Calculated properties

r²SCAN+rVV10 gives the ligand transfer F* + BCl3 → Cl* + BFCl2, which hands Cl to a top Zr atom (originally bonded to 6 F) on ZrF₄ (β polymorph), (100) surface (1.54 nm² supercell) a length of the Cl–Zr bond formed in the reaction, in the product geometry of 2.32 Å. B2GP-PLYP-D3(BJ)//ωB97X-D3(BJ) gives the gas-phase dissociation IrMeCl2 → IrMeCl + Cl (remark: not checked against measurements; a ground state's spin is unsure) a bond dissociation energy at 0 K of 3.61 eV. rev-vdW-DF2 gives one In atom filling a monovacancy 3.0 Å beneath the Mo(100) surface (remark: this method missed its lab check on pure metals) a ΔE_sub (In from InH₃(g) − 3/2 H₂(g), Mo to Mo(s)) of -1.13 eV and a seg. energy (ref. like site at depth 4.6 Å, negative favors this site) of -0.42 eV. rev-vdW-DF2 gives the reaction Ru(cymene)(chd)* → Ru(cyclo[C(CH(CH3)2)CHCHC(CH2)CHCH])(chd)* + H* on Ru(0001) precovered with 10.1 H per nm² (1.59 nm² cell, chd: 1,3-cyclohexadiene, cymene: p-cymene) (remark: this method missed its lab check on clean surfaces' barriers; the search may have missed a lower arrangement of the layer) an activation energy from the adsorbed reactant of 0.37 eV and a ΔETS relative to the clean surface (gas-phase reference for both) of 0.45 eV. r²SCAN+rVV10 gives the reaction SiHCl(g) + H* → SiH2Cl* (insertion in a surface bond) at a surface Si atom on 4H-SiC(0001) covered with H (0.98 nm² supercell) a Bader charge of reacting H (TS) of -0.77 e. TASK on r²SCAN geometries predicts that GaN (P63mc) with Cd on 2.78% of the Ga sites (1.2×10²¹ cm⁻³) (periodic array of neutral dopants, at the undoped r2SCAN lattice, no spin-orbit coupling) (remark: not checked against measurements; its carriers are neither clearly free nor bound; the valence band edge is ill-defined) has a calculated center of gravity of the minority-spin in-gap impurity band relative to the valence-band maximum of 0.17 eV, a calculated bottom of the dopant-induced minority-spin band in the bandgap, referenced to the top of the valence band of 0.08 eV, a calculated energy above Ev of the top of the minority-spin impurity band in the band gap of 0.31 eV, a filling fraction of the minority-spin dopant-induced band in the bandgap of 19 %, a Cd character of the minority-spin in-gap impurity band of 11 % and a combined contribution of the sites adjacent to the Cd dopant to the spin-minority defect band in the gap of 41 %. RPBE predicts that Cl occupying an Al site at the coincidence-site-lattice Σ9 (221)[11̄0] symmetric tilt boundary in CsCl-type RuAl (one segregated atom for every 0.80 nm² of boundary) (remark: not checked against measurements) has a solute segregation energy to the energetically preferred site from a substitutional site in bulk RuAl (negative if bound) of -1.09 eV. optB88-vdW//rev-vdW-DF2 predicts that SiClF* → SiF* + Cl* on the Si/Ti-terminated C54-TiSi₂(131) surface (lattice parameters a < b < c) (remark: not checked against measurements) has an energy of reaction with all species adsorbed separately of -0.45 eV. r²SCAN+rVV10 gives wurtzite AlN alloyed with Nd at 33.3% of the cation sites (zero stress, one Al₃₂Nd₁₆N₄₈ special quasirandom structure (SQS)) (remark: not checked against measurements) a cell parameter a of 3.365 Å and a c-axis lattice constant of 5.334 Å. r²SCAN + transition-state theory with a kT/h prefactor gives V_O near the a-Al₂O₃/a-InGa₃Zn₂O₈ interface (2.6 Å into the amorphous InGa3Zn2O8 from interface 1, total charge 0, reaction: the O vacancy + H2 → 2 H on its cations) (remark: one path at one site in one model; not checked against measurements) a log10 of the ZPE-corrected forward rate constant in s⁻¹ at 125 °C of 0.9, a log10 of the ZPE-corrected forward rate constant in s⁻¹ at 400 °C of 6.1, a log10 of the reverse-reaction rate per second with zero-point vibrational energy correction, 125 °C of -0.5 and a log10 of the reverse-reaction rate per second with zero-point vibrational energy correction, 400 °C of 5.2. scalar-relativistic MP2 predicts that a pair of neutral Ne and Ta atoms in vacuum (lowest electronic state found, unrestricted calculation) (remark: unlike r2SCAN's) has a number of excess majority-spin electrons at a distance of 1.3 Å of 1. DD-PBE0 on HSE06 geometries predicts that Fe on Si's site in Si2N2O [Cmc21] (charge 0, spin 2, about C1 symmetry, nucleus: Si with 1 O at 1.62 Å and 3 N at 1.71 to 1.73 Å, 2.98 Å from the atom with the most spin) (remark: the isotropic part lacks core polarization) has a ²⁹Si isotropic hyperfine coupling constant of -6.00 MHz and an anisotropic HF interaction constant b for ²⁹Si (defined by A∥ = a + 2b) of -0.72 MHz. RPBE on r²SCAN geometries gives shear displacement of 1/3[1̄21̄0] across the (101̄1) slip plane in Cd [#194] (remark: not checked against measurements) a γus (normal relaxation only) of 162 mJ/m². RPBE on r²SCAN geometries predicts that Cu-site Mn at the (111) ESF in Cu [#225] (remark: not checked against measurements) has a segregation energy at the site closest to the fault plane (negative = bound) of -0.012 eV. DFT-HSE06 gives N on O's site next to N on O's site in monoclinic HfO2 [P21/c] (charge +1, spin 1/2, on the O site with 3 Hf at a mean 2.08 Å and the O site with 3 Hf at a mean 2.08 Å, about C1 symmetry, nucleus: O with 3 Hf at 2.05 to 2.11 Å, 2.72 Å from the atom with the most spin) a p-projected spin magnetization within the atom's PAW sphere of 0.015 electrons. r²SCAN+rVV10 predicts that hexagonal wurtzite GaN with a cation-site Zn fraction of 4.17% and an anion-site O fraction of 4.17% (zero stress, one Ga₄₆Zn₂N₄₆O₂ special quasirandom structure (SQS)) has an effective CN of Ga of 4.0, a mean bond length around Ga of 1.942 Å, an effective CN of Zn of 3.8, a mean bond length around Zn of 2.005 Å, an effective CN of N of 4.0 and a mean bond length around N of 1.942 Å. rev-vdW-DF2 gives the AlCl₃/TiC(100) adsorption system with a bare substrate (not dissociated, surface concentration 0.82E14 cm-2) (remark: the same calculation in r2SCAN+rVV10 missed its lab check) an adsorption energy using one-half the total energy of free Al₂Cl₆ as the zero of -1.70 eV. CCSD(T)//ωB97X-D3(BJ) predicts that the gas-phase dissociative electron attachment e⁻ + HfS2 → HfS + S⁻ (remark: not checked against measurements) has a thermodynamic threshold energy at 0 K of 2.38 eV. LAK on r²SCAN geometries predicts that a Ga atom (neighbours O at 1.86, 1.86, 1.87 and 1.92 Å; H at 1.99 Å; nearest metal Zn at 2.89 Å; 1.99 Å from the defect) at interstitial H (charge 0; as H on metal; nearest metals Zn at 1.7 Å, Ga at 2.0 Å, In at 2.9 Å, In at 3.0 Å and Ga at 3.2 Å) in amorphous In-Ga-Zn oxide (In:Ga:Zn = 2:1:2) (remark: a learned potential made the glass; the structure isn't a minimum in HSE06; this form is never the stable one in HSE06) has a s contribution to the local spin moment in the PAW sphere of -0.007 electrons, a p-projected spin density integrated over the atomic PAW sphere of -0.010 electrons and a d component of the site-projected spin magnetisation (PAW sphere) of 0.005 electrons. ωB97M-V//PBE0-D3(BJ) predicts that the gas-phase reaction Ru(cod)(CO)3 → Ru(cod)(CO)2 + CO (cod: 1,5-cyclooctadiene) (remark: this method missed its lab check) has a ΔH_diss(298 K) of the bond of 134.8 kJ/mol, a Gibbs free energy change of the reaction at 298 K and 1 bar of 90 kJ/mol, a Gibbs free energy change of the reaction at 500 K and 1 bar of 58 kJ/mol and a Gibbs free energy change of the reaction at 700 K and 1 bar of 27 kJ/mol. transition-state theory on rev-vdW-DF2//r²SCAN+rVV10 predicts that the etch step (*N)2Si(OH)2 + H2O(g) → (*N)Si(OH)3 + *NH (H2O breaking the Si-N back bond; once the site has reacted with 1 H2O; the site also has a dative bond to *NH2) on β-Si3N4(0001) with 6.0 NH2 and 6.0 NH per nm² (1.50 nm² cell) (remark: r2SCAN+rVV10 missed its lab check on barriers; a higher saddle may lie on the way; a lower path may exist) has a log10 of the gas-surface reaction rate per open site in s⁻¹ at 1 Torr and 25 °C, gas phase as the initial state of -9.3, a log10 of the gas-surface reaction rate per open site in s⁻¹ at 1 Torr and 250 °C, gas phase as the initial state of -4.6, a log10 of the gas-surface reaction rate per open site in s⁻¹ at 1 Torr and 600 °C, gas phase as the initial state of -2.0, a log10 of the kinetic constant in s⁻¹ for the adsorbed molecule passing over the barrier at 25 °C of -7.3, a log10 of the kinetic constant in s⁻¹ for the adsorbed molecule passing over the barrier at 250 °C of 0.9 and a log10 of the kinetic constant in s⁻¹ for the adsorbed molecule passing over the barrier at 600 °C of 5.2. PBE0-D3(BJ) predicts that the gas-phase reaction CH3F → CH3 + F (remark: not checked against measurements) has a ΔHr(T = 298 K) of 450.9 kJ/mol and a ΔS_rxn (298 K, 1 bar) of 131 J/(mol K). r²SCAN+rVV10 predicts that the reaction N-H* + Hf(OiPr)4 → N-Hf(OiPr)3* + iPrOH (Hf(OiPr)4 = tetraisopropoxohafnium) on AlN(0001) with every outermost Al atom capped, 75% by NH₂ and 25% by NH₃ (surface cell area 1.00 nm²) (remark: not checked against measurements; the polar slab has an unscreened field) has a reaction energy with the products still adsorbed, referenced to the separated reactants of -1.63 eV, a reaction energy from the separated reactants to the separated products of -1.22 eV and an energy cost of desorbing the volatile by-product of 0.42 eV. HSE06//r²SCAN+rVV10 gives α-quartz SiO2(0001) with 9.7 geminal silanols per nm², after adsorbing 1.4 HF per nm² (1.44 nm² cell) an Ev of the slab relative to E_vac of -8.89 eV and a conduction band minimum of the slab relative to vacuum of -1.33 eV.